MgNd2TiO6 (P2_1/c) by r²SCAN -> highest spin moment of any atom 2.668 Bohr magnetons
K3MoO3F3 (R3), Cl substituting for O, 1 in 12 by PBEsol (remark: doubtful: two programs disagree under PBEsol) -> highest spin moment of any atom 0.475 Bohr magnetons